Calculated properties

We ran r2SCAN on silicon on the germanium site in alpha-quartz germanium dioxide in P3121, trigonal (charge 0, C2 symmetry, local vibrational mode: the highest of 10) (remark: its lab check passed, but had no case like this; may lie within the host's longitudinal optical band) and found that its harmonic wavenumber is 1028 cm-1 and its harmonic wavenumber (³⁰Si in place of ²⁸Si at the defect's Si) is 1020 cm-1.
We ran r2SCAN+rVV10 on the band of the skeletal bend at CH bonded to two C and Hf (the 2nd highest in wavenumber of 3 such; one mode per cell) at the reacting site after the step O-H* + Hf(MeCp)2Me(OMe) → O-Hf(MeCp)Me(OMe)* + MeCpH on Q³ α-cristobalite SiO2(101) surface (4.9 SiOH nm⁻²) (1.6 nm² supercell) (remark: such values missed their lab check in r2SCAN+rVV10; the product may have lower forms) and found that its harmonic wavenumber is 629 cm-1 and its harmonic wavenumber with D in place of H is 554 cm-1.
When a gain peak (mostly the rock of CH3 bonded to N) in the infrared difference spectrum (after less before, reacting groups only, field normal to the surface, 20 cm-1 line width) of the step N-H* + Hf(NEtMe)4 → N-Hf(NEtMe)3* + HNEtMe on Si(100)-2×1 saturated with one NH2 and one H per dimer (NH2 groups aligned on one side of the row) (1.2 nm² supercell) is calculated with r2SCAN+rVV10 (remark: the product may have lower forms), the harmonic wavenumber is 1225 cm-1.
When a gain peak (mostly the antisymmetric C-H stretch of CH3 bonded to N) in the infrared difference spectrum (after less before, reacting groups only, field normal to the surface, 20 cm-1 line width) of the step NMe2* → MeN=CH2* + H* (earlier: NMe2 is adsorbed alone) on pristine Mo(110) (1.1 nm² supercell) is calculated with r2SCAN+rVV10 (remark: such values missed their lab check in r2SCAN+rVV10; the product may have lower forms), the harmonic wavenumber is 3073 cm-1.
When the band of the rock of CH3 bonded to C (the higher in wavenumber of 2 such; one mode per cell) at the reacting site after the step Pt(MeCp)Me3 → Pt(MeCp)Me2* + Me* on Ru(0001), with a quarter layer of O in hcp hollows (2×2) (1.0 nm² cell) is calculated with PBEsol (remark: such values missed their lab check in r2SCAN+rVV10; the product may have lower forms), the harmonic wavenumber is 988 cm-1.
We ran r2SCAN on a defect pair of lanthanum on the hafnium site and carbon on the oxygen site in monoclinic hafnium oxide (charge -1, at a 4-fold site of O, C1 symmetry, local vibrational mode: the only one, an asymmetric Hf-C-Hf stretch) (remark: its lab check passed, but had no case like this) and found that its harmonic wavenumber is 886 cm-1 and its harmonic wavenumber (¹³C in place of ¹²C at the defect's C) is 857 cm-1.
We ran r2SCAN+rVV10 on the band of the O-H stretch of hydrogen-bonded OH bonded to Ga and In (one mode per cell) at the reacting site before the step O-MoO2Cl* + H2O → O-MoO2(OH)* + HCl (earlier: MoO2Cl2 binds at O-H and loses Cl as HCl) on a-InGaZnO4 with 6.9 surface OH sites per nm² (1.2 nm² supercell) (remark: such values missed their lab check in r2SCAN+rVV10; one small patch, and a learned potential made the glass) and found that its harmonic wavenumber is 3372 cm-1 and its harmonic wavenumber with D in place of H is 2459 cm-1.
When the band of the symmetric Ti-O stretch of OH bonded to three Ti (mixed with the symmetric Ti-O stretch of O bonded to three Ti; the lower in wavenumber of 2 such; one mode per cell) on TiN(111), with a full layer of O in the places of the next N, and H on one O in three (0.9 nm² cell) is calculated with rev-vdW-DF2 (remark: such values missed their lab check in r2SCAN+rVV10; an idealized termination), the harmonic wavenumber is 447 cm-1.